Simulation summary

wurtzite-derived Mg$_{2}$PN$_{3}$; r2SCAN with independent particles and HSE06's gap; Abbe's number: 44.1; difference in optical absorption threshold between polarizations: 0.46 eV; ion-clamped dielectric constant within the independent-particle approximation (IPA): 3.82; theoretical maximum solar cell efficiency for a film 500 nm thick: 0.0 %; abs. coeff. (589 nm): 0.00 per μm
LaO$_{3}$ (space group Cmcm); DFT (r2SCAN); ρ$_{calc}$: 5.76 g/cm³; signed distance to the hull of all other phases (positive above): 59 meV atom⁻¹; crystal binding energy relative to isolated atoms: 5.42 eV/atom
Sc$_{4}$O (space group Cmce); DFT (r2SCAN); plasma frequency anisotropy ω$_{p}$,mid/ω$_{p}$,max along the principal axes: 0.86; total solar absorptance of a smooth, flat surface: 51 %; visible light transmittance of a film 10 nm thick: 34 %; plasmonic quality factor −ε$_{1}$/ε$_{2}$ at 633 nm: 0.00; optical reflectance for 633 nm light: 49 %; polarization-dependent reflectance difference (633 nm): 5 points
magnesium tantalate (MgTa$_{2}$O$_{6}$) (space group P4$_{2}$/mnm), temperature: 300, mass of: Ta, mass: 121.8; Boltzmann equation in r2SCAN, with Ta's mass set to 121.8; relative coherence contribution to the lattice thermal conductivity at room temperature (BTE, r2SCAN, one element's mass changed): 9.14 %; Γ$_{4ph}$/Γ$_{total}$ of heat-carrying phonons at room temperature (r2SCAN, BTE, mass of one element changed): 13.2 %; mean free path above which phonons carry half of the heat at room temperature (Boltzmann transport equation, r²SCAN, altered mass for one element): 22.7 nm; r2SCAN phonon thermal conductivity in the a direction at room temperature from Boltzmann transport theory with one element's mass artificially altered: 6.85 W m⁻¹ K⁻¹; phonon thermal conductivity along the b axis at room temperature from r²SCAN Boltzmann transport calculations with the mass of one atomic species modified: 6.85 W m⁻¹ K⁻¹; c-axis lattice thermal conductivity at room temperature from the Boltzmann transport equation in r2SCAN with the atomic mass of one element altered: 6.56 W m⁻¹ K⁻¹
Sc$_{2}$MgO$_{4}$ (space group Cmce); hybrid DFT (HSE06); volume per atom: 11.5 A^3/atom
AlInCs$_{2}$F$_{6}$ (space group Fm$\bar{3}$m); hybrid DFT (HSE06); calculated band gap: 5.58 eV
MgFeC$_{2}$O$_{6}$ (space group R$\bar{3}$); r2SCAN+U (remark: without scattering by spins); a-axis lattice thermal conductivity κ$_{lat}$ at room temperature (r2SCAN+U, phonon BTE): 10.26 W m⁻¹ K⁻¹; b-axis κ$_{L}$ at room temperature from the phonon BTE with r2SCAN+U: 9.84 W m⁻¹ K⁻¹; lattice thermal conductivity along the c axis at room temperature (BTE, r2SCAN+U): 9.34 W m⁻¹ K⁻¹; lattice thermal conductivity along the most conductive direction at room temperature (BTE, r2SCAN+U): 10.51 W m⁻¹ K⁻¹; orientation-averaged κ$_{ph}$ at room temperature with all elements monoisotopic (Boltzmann transport, r2SCAN with a Hubbard U correction): 9.73 W m⁻¹ K⁻¹
AlGa$_{2}$InO$_{6}$ (space group C2/c), (1 1 0) surface plane; DFT (r2SCAN); ionization energy: 6.96 eV